First-principles data

MACE-MPA-0 (machine-learned potential) run on InB4NAs4 in R3m, No. 160, -2.4% biaxial strain in the (10-10) plane finished: E(ε) − E(0) = 11.97 meV atom⁻¹, mean in-plane normal stress in the tension-positive convention = -5.729 GPa
DD-PBE0 run on MgCdHg3S5 in R3m, No. 160 finished: theoretical band gap = 1.00 eV
PBEsol run on Ba2PtGa in R3m finished: E_f = -0.64 eV atom⁻¹
SevenNet-l3i5+D3(BJ) (machine-learned potential) run on MgBi2Te4 in R-3m, No. 166, +1.2% shear strain between [0001] and [1-100] finished: lowest zone-center optical phonon frequency (negative if imaginary) = 31.20 1/cm
LDA run on SrCuSb in P-6m2 finished: bulk modulus B0 = 61 GPa
r2SCAN run on CsRb2As in Fm-3m, No. 225 finished: me* = 0.17 m₀
r2SCAN run on LaYCo in Immm, No. 71 (remark: without LO-TO splitting) finished: maximum zone-center phonon frequency (no LO-TO splitting) = 179 1/cm
PBEsol run on TaVCu6Zn4 in I4/mmm, No. 139, at 10 GPa finished: lowest zone-center optical phonon frequency (negative if imaginary) = 95.85 1/cm